Simulation summary

## LuScO₂ (101̄1) in R3̄m, #166
r2SCAN results
E_surf: 1.34 J m-2

## Y₂OsRh (311) in Fm3̄m, #225
r2SCAN results
E_surf: 1.85 J m-2

## Ga3Al5O12 in R3, (0001) surface
r2SCAN results
E_surf: 1.59 J m-2

## La₂NiPtO₆ (100) in P2₁/c, #14
r2SCAN results
E_surf: 1.45 J m-2

## Sr₁₉SiO₂₀ (100) in P2₁, #4
r2SCAN results
E_surf: 0.64 J m-2

## Bi2Mo3O12 in Pba2, (001) surface
r2SCAN results
E_surf: 0.33 J m-2

## SrLaScSiO₆ (011̄5) in R3, #146
r2SCAN results
E_surf: 1.18 J m-2

## IrTa₇Nb₇ReO₄₀ (001) in P1, #1
r2SCAN results
E_surf: 0.73 J m-2

## InGaS₂ (001) in C2/c, #15
r²SCAN+rVV10 results
E_surf: 0.18 J m-2

## MoTeO₆ (011̄2) in R3̄, #148
r2SCAN results
E_surf: 0.82 J m-2

## MgAuCd in F-43m, (331) surface
PBEsol results
E_surf: 0.79 J m-2

## Fe2MnSi in Fm-3m, (110) surface
r2SCAN results
E_surf: 2.29 J m-2

## SrPt₃Al₂ (202̄1) in P6/mmm, #191
r2SCAN results
E_surf: 1.37 J m-2

## Li₂H₄TeO₆ (010) in C2/m, #12
r²SCAN+rVV10 results
remark: perhaps lowered by a distortion
E_surf: 0.31 J m-2

## sulvanite-type Cu₃VTe₄ (100)
r2SCAN results
E_surf: 0.43 J m-2

## InSe (101) in Pnnm, #58
r2SCAN results
E_surf: 0.37 J m-2